Simulation summary

PBEsol+D3 gives SrAsH in R3m (+0.75% (0001) biaxial strain) an electron effective mass of 0.35 m₀.
DFT-LDA predicts that TaVO5 in Pmc21 (+4.5% biaxial strain in the (001) plane, other dimensions held) has an electron effective mass of 1.31 m₀.